Relaxed structures from a DFT study of SF6 adsorbed on bare Cu2O(111)

They can include metastable forms and reference structures, such as a clean host or a free molecule. Learned potentials proposed many of the starting structures, and made any amorphous part.

A slab (Cu64F6O32S), relaxed in r2SCAN+rVV10 with the first 48 atoms held:
103
Lattice="11.9648 0 0 -5.9824 10.3618 0 0 0 30" pbc="T T F"
O 3.5 1.739 5
O 9.482 1.739 5
O 0.509 6.92 5
O 6.491 6.92 5
Cu -1.04 2.603 5.627
Cu 4.942 2.603 5.627
Cu -4.031 7.784 5.627
Cu 1.951 7.784 5.627
Cu 3.378 0.077 5.687
Cu 9.361 0.077 5.687
Cu 2.124 2.662 5.716
Cu 8.107 2.662 5.716
Cu 0.387 5.258 5.687
Cu 6.369 5.258 5.687
Cu -0.867 7.843 5.716
Cu 5.116 7.843 5.716
O 0.505 3.472 6.111
O 6.487 3.472 6.111
O -2.486 8.653 6.111
O 3.496 8.653 6.111
Cu -2.011 4.684 6.224
Cu 3.971 4.684 6.224
Cu -5.002 9.865 6.224
Cu 0.98 9.865 6.224
O -0.15 0.395 7.472
O 5.833 0.395 7.472
O -3.141 5.576 7.472
O 2.841 5.576 7.472
Cu 0.05 3.676 7.914
Cu 6.032 3.676 7.914
Cu -2.941 8.857 7.914
Cu 3.041 8.857 7.914
Cu 1.334 1.229 8.211
Cu 4.325 1.218 8.158
Cu 7.316 1.229 8.211
Cu 10.307 1.218 8.158
Cu -1.658 6.41 8.211
Cu 1.334 6.399 8.158
Cu 4.325 6.41 8.211
Cu 7.316 6.399 8.158
Cu 2.772 3.872 8.253
Cu 8.754 3.872 8.253
Cu -0.219 9.053 8.253
Cu 5.763 9.053 8.253
O 2.842 2.11 8.836
O 8.824 2.11 8.836
O -0.149 7.291 8.836
O 5.833 7.291 8.836
O 5.7 3.715 9.74
O -0.155 3.952 9.739
O -3.277 8.895 9.74
O 2.834 9.136 9.739
Cu -1.766 4.678 10.306
Cu 4.277 4.761 10.307
Cu -4.704 9.938 10.306
Cu 1.227 9.866 10.31
Cu 5.678 1.983 10.404
Cu 1.341 4.843 10.383
Cu -3.299 7.163 10.403
Cu -1.777 9.72 10.446
Cu 4.33 10.023 10.388
Cu -0.112 2.247 10.454
Cu 7.199 4.539 10.454
Cu 2.883 7.43 10.452
Cu 2.811 1.864 10.665
Cu 8.99 2.204 10.67
Cu 5.805 7.052 10.665
Cu 0.028 7.38 10.671
O 5.676 0.26 11.084
O -0.155 0.516 11.069
O 8.671 5.442 11.086
O 2.84 5.699 11.064
O 2.771 1.575 12.505
O 9.199 2.362 12.511
Cu 3.19 4.554 12.531
Cu -2.076 5.684 12.524
O 5.772 6.776 12.506
O 0.263 7.535 12.514
Cu 6.207 9.759 12.548
Cu 6.85 0.477 12.557
Cu 9.225 0.566 12.947
Cu 4.332 2.471 12.936
Cu 7.44 2.813 12.86
Cu 1.501 2.856 12.889
Cu -1.222 3.321 12.861
Cu 5.668 4.962 12.854
Cu 0.283 5.733 12.936
Cu 7.339 7.671 12.923
Cu -1.485 8.009 12.876
Cu 4.504 8.06 12.888
Cu 1.783 8.512 12.89
Cu -3.273 10.129 12.879
O 5.828 3.284 13.516
O 0.3 4.035 13.531
O -3.111 8.445 13.519
O 3.307 9.233 13.547
F 8.253 5.33 14.679
F 9.042 3.484 15.656
F -1.801 5.396 15.828
S 8.696 4.938 16.162
F 7.226 4.48 16.466
F -3.617 6.392 16.639
F 9.136 4.548 17.615

A slab (Cu64F6O32S), relaxed in r2SCAN+rVV10 with the first 48 atoms held:
103
Lattice="11.9648 0 0 -5.9824 10.3618 0 0 0 30" pbc="T T F"
O 3.5 1.739 5
O 9.482 1.739 5
O 0.509 6.92 5
O 6.491 6.92 5
Cu -1.04 2.603 5.627
Cu 4.942 2.603 5.627
Cu -4.031 7.784 5.627
Cu 1.951 7.784 5.627
Cu 3.378 0.077 5.687
Cu 9.361 0.077 5.687
Cu 2.124 2.662 5.716
Cu 8.107 2.662 5.716
Cu 0.387 5.258 5.687
Cu 6.369 5.258 5.687
Cu -0.867 7.843 5.716
Cu 5.116 7.843 5.716
O 0.505 3.472 6.111
O 6.487 3.472 6.111
O -2.486 8.653 6.111
O 3.496 8.653 6.111
Cu -2.011 4.684 6.224
Cu 3.971 4.684 6.224
Cu -5.002 9.865 6.224
Cu 0.98 9.865 6.224
O -0.15 0.395 7.472
O 5.833 0.395 7.472
O -3.141 5.576 7.472
O 2.841 5.576 7.472
Cu 0.05 3.676 7.914
Cu 6.032 3.676 7.914
Cu -2.941 8.857 7.914
Cu 3.041 8.857 7.914
Cu 1.334 1.229 8.211
Cu 4.325 1.218 8.158
Cu 7.316 1.229 8.211
Cu 10.307 1.218 8.158
Cu -1.658 6.41 8.211
Cu 1.334 6.399 8.158
Cu 4.325 6.41 8.211
Cu 7.316 6.399 8.158
Cu 2.772 3.872 8.253
Cu 8.754 3.872 8.253
Cu -0.219 9.053 8.253
Cu 5.763 9.053 8.253
O 2.842 2.11 8.836
O 8.824 2.11 8.836
O -0.149 7.291 8.836
O 5.833 7.291 8.836
O -0.265 3.744 9.738
O 5.722 3.767 9.737
O -3.229 8.937 9.738
O 2.75 8.952 9.739
Cu 1.246 4.687 10.287
Cu 7.247 4.701 10.264
Cu -4.723 9.903 10.281
Cu 1.253 9.899 10.301
Cu -0.246 2.017 10.431
Cu 5.737 2.041 10.425
Cu -1.742 4.627 10.41
Cu 4.235 4.655 10.378
Cu -3.212 7.209 10.426
Cu 2.779 7.223 10.422
Cu -1.727 9.809 10.384
Cu 4.251 9.818 10.394
Cu 2.725 1.803 10.662
Cu 8.699 1.83 10.663
Cu -0.138 7.012 10.665
Cu 5.822 6.989 10.668
O 5.722 0.319 11.098
O 11.713 0.298 11.116
O 2.749 5.496 11.081
O 8.743 5.486 11.104
Cu 2.511 4.091 12.344
Cu 6.073 9.201 12.302
Cu 8.35 4.133 12.387
Cu 0.059 9.311 12.384
O 2.616 1.265 12.453
O 8.603 1.362 12.471
O 5.845 6.436 12.463
O -0.08 6.534 12.47
Cu 1.124 2.237 12.907
Cu 4.096 2.258 12.919
Cu 10.102 2.375 12.853
Cu 5.804 4.644 12.902
Cu -0.091 4.731 12.858
Cu 7.38 7.33 12.939
Cu -1.599 7.487 12.891
Cu 4.368 7.463 12.871
Cu -3.337 9.823 12.858
Cu 2.622 9.915 12.855
Cu 7.065 2.223 12.971
Cu 1.435 7.448 12.951
O -0.342 3.078 13.523
O 5.579 3.003 13.613
O -3.123 8.175 13.557
O 2.912 8.274 13.551
F 11.182 0.094 14.595
F 1.13 0.631 15.611
F 6.314 8.923 15.77
S 5.748 10.357 16.088
F -0.799 1.43 16.379
F 4.386 9.722 16.538
F -5.667 10.26 17.553

A slab (Cu64F6O32S), relaxed in r2SCAN+rVV10 with the first 48 atoms held:
103
Lattice="11.9648 0 0 -5.9824 10.3618 0 0 0 30" pbc="T T F"
O 3.5 1.739 5
O 9.482 1.739 5
O 0.509 6.92 5
O 6.491 6.92 5
Cu -1.04 2.603 5.627
Cu 4.942 2.603 5.627
Cu -4.031 7.784 5.627
Cu 1.951 7.784 5.627
Cu 3.378 0.077 5.687
Cu 9.361 0.077 5.687
Cu 2.124 2.662 5.716
Cu 8.107 2.662 5.716
Cu 0.387 5.258 5.687
Cu 6.369 5.258 5.687
Cu -0.867 7.843 5.716
Cu 5.116 7.843 5.716
O 0.505 3.472 6.111
O 6.487 3.472 6.111
O -2.486 8.653 6.111
O 3.496 8.653 6.111
Cu -2.011 4.684 6.224
Cu 3.971 4.684 6.224
Cu -5.002 9.865 6.224
Cu 0.98 9.865 6.224
O -0.15 0.395 7.472
O 5.833 0.395 7.472
O -3.141 5.576 7.472
O 2.841 5.576 7.472
Cu 0.05 3.676 7.914
Cu 6.032 3.676 7.914
Cu -2.941 8.857 7.914
Cu 3.041 8.857 7.914
Cu 1.334 1.229 8.211
Cu 4.325 1.218 8.158
Cu 7.316 1.229 8.211
Cu 10.307 1.218 8.158
Cu -1.658 6.41 8.211
Cu 1.334 6.399 8.158
Cu 4.325 6.41 8.211
Cu 7.316 6.399 8.158
Cu 2.772 3.872 8.253
Cu 8.754 3.872 8.253
Cu -0.219 9.053 8.253
Cu 5.763 9.053 8.253
O 2.842 2.11 8.836
O 8.824 2.11 8.836
O -0.149 7.291 8.836
O 5.833 7.291 8.836
O -0.266 3.745 9.738
O 5.721 3.761 9.737
O -3.23 8.935 9.738
O 2.751 8.949 9.739
Cu 1.247 4.688 10.284
Cu 7.244 4.698 10.266
Cu -4.721 9.904 10.283
Cu 1.254 9.897 10.299
Cu -0.247 2.018 10.43
Cu 5.738 2.035 10.425
Cu -1.744 4.63 10.407
Cu 4.235 4.649 10.38
Cu -3.213 7.207 10.426
Cu 2.778 7.22 10.423
Cu -1.728 9.806 10.385
Cu 4.252 9.816 10.392
Cu 2.724 1.805 10.662
Cu 8.701 1.825 10.663
Cu -0.14 7.007 10.665
Cu 5.821 6.986 10.668
O 5.723 0.314 11.101
O 11.713 0.299 11.113
O 2.75 5.493 11.084
O 8.74 5.484 11.103
Cu 2.497 4.087 12.343
Cu 6.062 9.2 12.298
Cu 8.366 4.117 12.378
Cu 0.064 9.296 12.377
O 2.617 1.27 12.455
O 8.608 1.341 12.468
O 5.847 6.434 12.462
O -0.087 6.518 12.468
Cu 1.119 2.229 12.914
Cu 4.101 2.26 12.912
Cu 10.102 2.356 12.859
Cu 5.815 4.641 12.896
Cu -0.097 4.716 12.862
Cu 7.38 7.333 12.934
Cu -1.601 7.479 12.886
Cu 4.367 7.454 12.873
Cu -3.341 9.825 12.852
Cu 2.623 9.895 12.858
Cu 7.074 2.212 12.965
Cu 1.429 7.429 12.953
O -0.347 3.065 13.534
O 5.59 2.999 13.603
O -3.122 8.177 13.55
O 2.905 8.254 13.557
F 11.023 0.129 14.709
F 1.101 0.486 15.534
F 6.152 8.834 15.706
S 5.729 10.292 16.129
F -0.675 1.387 16.53
F 4.377 9.736 16.7
F -5.546 10.094 17.525

A slab (Cu64F6O32S), relaxed in r2SCAN+rVV10 with the first 48 atoms held:
103
Lattice="11.9648 0 0 -5.9824 10.3618 0 0 0 30" pbc="T T F"
O 3.5 1.739 5
O 9.482 1.739 5
O 0.509 6.92 5
O 6.491 6.92 5
Cu -1.04 2.603 5.627
Cu 4.942 2.603 5.627
Cu -4.031 7.784 5.627
Cu 1.951 7.784 5.627
Cu 3.378 0.077 5.687
Cu 9.361 0.077 5.687
Cu 2.124 2.662 5.716
Cu 8.107 2.662 5.716
Cu 0.387 5.258 5.687
Cu 6.369 5.258 5.687
Cu -0.867 7.843 5.716
Cu 5.116 7.843 5.716
O 0.505 3.472 6.111
O 6.487 3.472 6.111
O -2.486 8.653 6.111
O 3.496 8.653 6.111
Cu -2.011 4.684 6.224
Cu 3.971 4.684 6.224
Cu -5.002 9.865 6.224
Cu 0.98 9.865 6.224
O -0.15 0.395 7.472
O 5.833 0.395 7.472
O -3.141 5.576 7.472
O 2.841 5.576 7.472
Cu 0.05 3.676 7.914
Cu 6.032 3.676 7.914
Cu -2.941 8.857 7.914
Cu 3.041 8.857 7.914
Cu 1.334 1.229 8.211
Cu 4.325 1.218 8.158
Cu 7.316 1.229 8.211
Cu 10.307 1.218 8.158
Cu -1.658 6.41 8.211
Cu 1.334 6.399 8.158
Cu 4.325 6.41 8.211
Cu 7.316 6.399 8.158
Cu 2.772 3.872 8.253
Cu 8.754 3.872 8.253
Cu -0.219 9.053 8.253
Cu 5.763 9.053 8.253
O 2.842 2.11 8.836
O 8.824 2.11 8.836
O -0.149 7.291 8.836
O 5.833 7.291 8.836
O 5.741 3.753 9.745
O -0.248 3.959 9.724
O 2.739 8.98 9.749
O -3.226 8.963 9.754
Cu -4.705 9.928 10.328
Cu 4.23 9.916 10.343
Cu -0.232 2.227 10.39
Cu 1.287 4.732 10.441
Cu 5.748 2.054 10.49
Cu 4.289 4.628 10.488
Cu 7.21 4.608 10.496
Cu -1.768 4.74 10.458
Cu -3.254 7.247 10.476
Cu 2.795 7.258 10.457
Cu -1.734 9.823 10.468
Cu 1.26 9.852 10.476
Cu -0.195 7.383 10.641
Cu 2.771 1.966 10.654
Cu 8.77 2.071 10.662
Cu 5.803 7.042 10.652
O -0.244 0.466 10.924
O 2.818 5.526 11.147
O 5.734 0.336 11.174
O 8.667 5.523 11.179
O -0.217 7.456 12.444
O 2.622 1.841 12.47
O 8.812 2.026 12.488
O 5.761 6.835 12.48
Cu 5.894 9.837 12.527
Cu 1.192 2.938 12.711
Cu -1.667 3.049 12.74
Cu -0.2 5.622 12.73
Cu 8.955 0.237 12.819
Cu 1.437 8.231 12.819
Cu 2.477 0.073 12.907
Cu 4.205 2.623 12.922
Cu 7.185 2.718 12.923
Cu 5.696 5.069 12.91
Cu -2.771 5.737 12.933
Cu 2.374 5.792 12.915
Cu 4.353 7.937 12.877
Cu -1.868 8.192 12.895
Cu 7.192 7.854 12.996
Cu -0.215 10.28 12.972
O -0.195 3.907 13.257
O 2.988 8.93 13.437
O 5.669 3.405 13.561
O -3.409 8.805 13.624
F -2.072 6.106 14.573
F 1.74 6.186 14.574
F -0.191 9.508 14.621
S -0.163 7.275 15.556
F -0.147 5.954 16.357
F -1.312 7.909 16.373
F 0.97 7.94 16.368

A slab (Cu64F6O32S), relaxed in r2SCAN+rVV10 with the first 48 atoms held:
103
Lattice="11.9648 0 0 -5.9824 10.3618 0 0 0 30" pbc="T T F"
O 3.5 1.739 5
O 9.482 1.739 5
O 0.509 6.92 5
O 6.491 6.92 5
Cu -1.04 2.603 5.627
Cu 4.942 2.603 5.627
Cu -4.031 7.784 5.627
Cu 1.951 7.784 5.627
Cu 3.378 0.077 5.687
Cu 9.361 0.077 5.687
Cu 2.124 2.662 5.716
Cu 8.107 2.662 5.716
Cu 0.387 5.258 5.687
Cu 6.369 5.258 5.687
Cu -0.867 7.843 5.716
Cu 5.116 7.843 5.716
O 0.505 3.472 6.111
O 6.487 3.472 6.111
O -2.486 8.653 6.111
O 3.496 8.653 6.111
Cu -2.011 4.684 6.224
Cu 3.971 4.684 6.224
Cu -5.002 9.865 6.224
Cu 0.98 9.865 6.224
O -0.15 0.395 7.472
O 5.833 0.395 7.472
O -3.141 5.576 7.472
O 2.841 5.576 7.472
Cu 0.05 3.676 7.914
Cu 6.032 3.676 7.914
Cu -2.941 8.857 7.914
Cu 3.041 8.857 7.914
Cu 1.334 1.229 8.211
Cu 4.325 1.218 8.158
Cu 7.316 1.229 8.211
Cu 10.307 1.218 8.158
Cu -1.658 6.41 8.211
Cu 1.334 6.399 8.158
Cu 4.325 6.41 8.211
Cu 7.316 6.399 8.158
Cu 2.772 3.872 8.253
Cu 8.754 3.872 8.253
Cu -0.219 9.053 8.253
Cu 5.763 9.053 8.253
O 2.842 2.11 8.836
O 8.824 2.11 8.836
O -0.149 7.291 8.836
O 5.833 7.291 8.836
O -0.222 3.786 9.749
O -3.257 8.962 9.733
O 2.751 9.101 9.736
O 5.725 3.771 9.753
Cu 4.257 4.739 10.341
Cu 5.709 2.049 10.436
Cu -1.712 4.642 10.44
Cu 7.235 4.643 10.38
Cu 1.258 4.722 10.362
Cu -3.232 7.255 10.438
Cu 2.775 7.389 10.446
Cu -0.203 2.073 10.463
Cu -4.718 9.832 10.452
Cu -1.769 9.793 10.459
Cu 1.244 9.893 10.465
Cu 4.258 9.903 10.46
Cu 5.705 7.077 10.643
Cu 2.814 1.875 10.662
Cu 8.76 2.18 10.658
Cu -0.138 7.24 10.664
O 8.733 5.514 11.041
O 2.749 5.631 10.981
O -0.2 0.348 11.143
O 5.684 0.328 11.126
O 2.793 1.617 12.49
O 8.703 2.247 12.475
Cu 2.948 4.562 12.533
O 5.585 6.871 12.454
O -0.08 7.156 12.492
Cu 8.8 0.41 12.679
Cu 4.198 8.029 12.737
Cu -1.609 2.964 12.847
Cu 8.509 5.142 12.816
Cu 0.007 5.351 12.811
Cu 7.175 7.693 12.842
Cu -1.741 7.842 12.83
Cu 1.389 8.193 12.827
Cu -3.287 10.197 12.85
Cu 6.159 0.539 12.881
Cu 1.351 2.685 12.869
Cu 11.492 0.308 12.962
Cu 5.447 5.13 13.025
Cu 4.209 2.603 13.11
Cu 7.142 2.903 13.313
O -0.045 3.661 13.391
O -3.301 8.497 13.396
O 2.869 9.074 13.434
O 5.515 3.546 13.851
F 8.272 4.422 14.432
F 6.891 0.85 14.495
F 11.127 0.199 14.731
S 3.178 9.704 15.438
F 4.085 8.434 15.545
F 1.872 8.927 15.847
F 3.504 10.114 16.941

A slab (Cu64F6O32S), relaxed in r2SCAN+rVV10 with the first 48 atoms held:
103
Lattice="11.9648 0 0 -5.9824 10.3618 0 0 0 30" pbc="T T F"
O 3.5 1.739 5
O 9.482 1.739 5
O 0.509 6.92 5
O 6.491 6.92 5
Cu -1.04 2.603 5.627
Cu 4.942 2.603 5.627
Cu -4.031 7.784 5.627
Cu 1.951 7.784 5.627
Cu 3.378 0.077 5.687
Cu 9.361 0.077 5.687
Cu 2.124 2.662 5.716
Cu 8.107 2.662 5.716
Cu 0.387 5.258 5.687
Cu 6.369 5.258 5.687
Cu -0.867 7.843 5.716
Cu 5.116 7.843 5.716
O 0.505 3.472 6.111
O 6.487 3.472 6.111
O -2.486 8.653 6.111
O 3.496 8.653 6.111
Cu -2.011 4.684 6.224
Cu 3.971 4.684 6.224
Cu -5.002 9.865 6.224
Cu 0.98 9.865 6.224
O -0.15 0.395 7.472
O 5.833 0.395 7.472
O -3.141 5.576 7.472
O 2.841 5.576 7.472
Cu 0.05 3.676 7.914
Cu 6.032 3.676 7.914
Cu -2.941 8.857 7.914
Cu 3.041 8.857 7.914
Cu 1.334 1.229 8.211
Cu 4.325 1.218 8.158
Cu 7.316 1.229 8.211
Cu 10.307 1.218 8.158
Cu -1.658 6.41 8.211
Cu 1.334 6.399 8.158
Cu 4.325 6.41 8.211
Cu 7.316 6.399 8.158
Cu 2.772 3.872 8.253
Cu 8.754 3.872 8.253
Cu -0.219 9.053 8.253
Cu 5.763 9.053 8.253
O 2.842 2.11 8.836
O 8.824 2.11 8.836
O -0.149 7.291 8.836
O 5.833 7.291 8.836
O 5.723 3.925 9.715
O -3.226 9.003 9.745
O 2.717 8.997 9.742
O -0.245 3.777 9.758
Cu 5.74 2.222 10.428
Cu -1.729 4.648 10.424
Cu 1.253 4.639 10.421
Cu 4.247 4.741 10.449
Cu 7.229 4.72 10.423
Cu -3.2 7.285 10.44
Cu 4.216 9.837 10.447
Cu -1.744 9.928 10.367
Cu 1.25 9.95 10.356
Cu -0.241 2.076 10.493
Cu 2.721 7.288 10.456
Cu -4.708 9.858 10.469
Cu 8.675 2.028 10.649
Cu 2.836 2.068 10.656
Cu -0.187 7.09 10.671
Cu 5.779 7.378 10.663
O 5.725 0.48 10.988
O 11.707 0.33 11.104
O 2.725 5.548 11.089
O 8.746 5.541 11.063
O 8.544 1.971 12.465
O 2.827 2.065 12.475
O -0.224 6.871 12.505
O 5.74 7.518 12.486
Cu -0.108 9.872 12.593
Cu 2.927 0.27 12.817
Cu 1.2 2.845 12.831
Cu 4.284 3.115 12.797
Cu 7.116 3.059 12.786
Cu -2.841 5.425 12.845
Cu 5.738 5.723 12.807
Cu -4.587 8.269 12.819
Cu 8.473 0.186 12.894
Cu 11.64 0.381 12.939
Cu 10.134 2.793 12.878
Cu 2.322 5.393 12.867
Cu -1.632 7.974 12.916
Cu 4.114 8.266 12.881
Cu 1.199 7.914 13.021
O 5.72 4.028 13.335
Cu -0.281 5.193 13.355
O -3.038 8.949 13.412
O 2.582 8.895 13.573
O -0.314 3.357 13.745
F -2.179 5.481 14.506
F 1.595 5.463 14.504
F 11.586 0.552 14.738
F 1.1 2.418 15.54
S -0.447 2.593 15.661
F -0.357 4.049 16.235
F -0.427 1.935 17.122

A slab (Cu64F6O32S), relaxed in r2SCAN+rVV10 with the first 48 atoms held:
103
Lattice="11.9648 0 0 -5.9824 10.3618 0 0 0 30" pbc="T T F"
O 3.5 1.739 5
O 9.482 1.739 5
O 0.509 6.92 5
O 6.491 6.92 5
Cu -1.04 2.603 5.627
Cu 4.942 2.603 5.627
Cu -4.031 7.784 5.627
Cu 1.951 7.784 5.627
Cu 3.378 0.077 5.687
Cu 9.361 0.077 5.687
Cu 2.124 2.662 5.716
Cu 8.107 2.662 5.716
Cu 0.387 5.258 5.687
Cu 6.369 5.258 5.687
Cu -0.867 7.843 5.716
Cu 5.116 7.843 5.716
O 0.505 3.472 6.111
O 6.487 3.472 6.111
O -2.486 8.653 6.111
O 3.496 8.653 6.111
Cu -2.011 4.684 6.224
Cu 3.971 4.684 6.224
Cu -5.002 9.865 6.224
Cu 0.98 9.865 6.224
O -0.15 0.395 7.472
O 5.833 0.395 7.472
O -3.141 5.576 7.472
O 2.841 5.576 7.472
Cu 0.05 3.676 7.914
Cu 6.032 3.676 7.914
Cu -2.941 8.857 7.914
Cu 3.041 8.857 7.914
Cu 1.334 1.229 8.211
Cu 4.325 1.218 8.158
Cu 7.316 1.229 8.211
Cu 10.307 1.218 8.158
Cu -1.658 6.41 8.211
Cu 1.334 6.399 8.158
Cu 4.325 6.41 8.211
Cu 7.316 6.399 8.158
Cu 2.772 3.872 8.253
Cu 8.754 3.872 8.253
Cu -0.219 9.053 8.253
Cu 5.763 9.053 8.253
O 2.842 2.11 8.836
O 8.824 2.11 8.836
O -0.149 7.291 8.836
O 5.833 7.291 8.836
O 5.683 3.713 9.737
O -0.153 3.944 9.742
O -3.285 8.894 9.736
O 2.835 9.127 9.741
Cu -1.758 4.675 10.316
Cu 4.262 4.763 10.303
Cu 1.233 9.866 10.315
Cu -4.705 9.951 10.296
Cu 5.669 1.982 10.399
Cu 7.187 4.534 10.437
Cu 1.34 4.836 10.393
Cu -3.304 7.16 10.392
Cu -1.786 9.72 10.441
Cu 4.327 10.021 10.391
Cu -0.11 2.241 10.467
Cu 2.881 7.423 10.46
Cu 2.805 1.862 10.665
Cu 8.98 2.197 10.671
Cu 5.808 7.038 10.667
Cu 0.015 7.388 10.671
O 5.672 0.257 11.07
O -0.16 0.51 11.083
O 8.663 5.433 11.063
O 2.833 5.695 11.083
O 2.755 1.566 12.503
O 9.176 2.338 12.514
Cu 3.216 4.536 12.533
O 5.774 6.715 12.506
O 0.22 7.544 12.514
Cu 6.207 9.65 12.486
Cu 6.804 0.464 12.575
Cu -2.161 5.686 12.554
Cu 1.487 2.868 12.845
Cu -1.265 3.338 12.848
Cu 9.186 0.53 12.918
Cu 7.432 2.789 12.902
Cu 5.685 4.912 12.891
Cu 0.224 5.74 12.927
Cu 7.343 7.597 12.938
Cu -1.525 7.996 12.903
Cu 4.489 7.994 12.863
Cu 1.759 8.495 12.884
Cu -3.287 10.113 12.858
Cu 4.322 2.44 12.951
O 0.276 4.035 13.496
O -3.149 8.441 13.539
O 3.307 9.192 13.511
O 5.816 3.237 13.558
F -0.285 0.945 14.586
F 1.625 0.844 15.736
F 6.202 9.482 15.767
S 0.104 0.653 16.107
F 10.548 0.466 16.447
F -0.011 2.187 16.417
F 0.493 0.364 17.598

A slab (Cu64F6O32S), relaxed in r2SCAN+rVV10 with the first 48 atoms held:
103
Lattice="11.9648 0 0 -5.9824 10.3618 0 0 0 30" pbc="T T F"
O 3.5 1.739 5
O 9.482 1.739 5
O 0.509 6.92 5
O 6.491 6.92 5
Cu -1.04 2.603 5.627
Cu 4.942 2.603 5.627
Cu -4.031 7.784 5.627
Cu 1.951 7.784 5.627
Cu 3.378 0.077 5.687
Cu 9.361 0.077 5.687
Cu 2.124 2.662 5.716
Cu 8.107 2.662 5.716
Cu 0.387 5.258 5.687
Cu 6.369 5.258 5.687
Cu -0.867 7.843 5.716
Cu 5.116 7.843 5.716
O 0.505 3.472 6.111
O 6.487 3.472 6.111
O -2.486 8.653 6.111
O 3.496 8.653 6.111
Cu -2.011 4.684 6.224
Cu 3.971 4.684 6.224
Cu -5.002 9.865 6.224
Cu 0.98 9.865 6.224
O -0.15 0.395 7.472
O 5.833 0.395 7.472
O -3.141 5.576 7.472
O 2.841 5.576 7.472
Cu 0.05 3.676 7.914
Cu 6.032 3.676 7.914
Cu -2.941 8.857 7.914
Cu 3.041 8.857 7.914
Cu 1.334 1.229 8.211
Cu 4.325 1.218 8.158
Cu 7.316 1.229 8.211
Cu 10.307 1.218 8.158
Cu -1.658 6.41 8.211
Cu 1.334 6.399 8.158
Cu 4.325 6.41 8.211
Cu 7.316 6.399 8.158
Cu 2.772 3.872 8.253
Cu 8.754 3.872 8.253
Cu -0.219 9.053 8.253
Cu 5.763 9.053 8.253
O 2.842 2.11 8.836
O 8.824 2.11 8.836
O -0.149 7.291 8.836
O 5.833 7.291 8.836
O 5.686 3.713 9.738
O -0.154 3.943 9.742
O -3.283 8.894 9.737
O 2.835 9.128 9.741
Cu -1.759 4.675 10.315
Cu 4.264 4.762 10.302
Cu -4.704 9.949 10.298
Cu 1.232 9.864 10.314
Cu 5.671 1.982 10.399
Cu 7.189 4.535 10.439
Cu 1.339 4.835 10.392
Cu -3.302 7.16 10.394
Cu -1.783 9.719 10.441
Cu 4.329 10.02 10.392
Cu -0.111 2.24 10.466
Cu 2.879 7.422 10.457
Cu 2.808 1.863 10.664
Cu 8.984 2.195 10.671
Cu 5.808 7.039 10.667
Cu 0.017 7.384 10.671
O 5.674 0.257 11.073
O -0.158 0.509 11.082
O 8.665 5.434 11.068
O 2.833 5.694 11.079
O 2.76 1.57 12.502
O 9.182 2.333 12.514
Cu 3.217 4.539 12.533
O 5.777 6.723 12.505
O 0.222 7.534 12.514
Cu 6.209 9.665 12.497
Cu 6.812 0.46 12.573
Cu -2.154 5.677 12.555
Cu 1.489 2.868 12.85
Cu 9.192 0.527 12.922
Cu 4.326 2.445 12.947
Cu 7.437 2.788 12.896
Cu -1.261 3.331 12.856
Cu 5.689 4.918 12.886
Cu 0.228 5.732 12.934
Cu 7.345 7.605 12.938
Cu -1.522 7.993 12.897
Cu 4.492 7.999 12.869
Cu 1.759 8.489 12.884
Cu -3.284 10.117 12.858
O 0.277 4.029 13.509
O -3.144 8.444 13.536
O 3.303 9.189 13.516
O 5.822 3.242 13.551
F -0.298 0.928 14.657
F 1.686 1.245 15.629
F -5.328 9.646 15.825
S 0.269 0.777 16.141
F -0.118 2.27 16.427
F 10.815 0.31 16.624
F 0.834 0.627 17.596
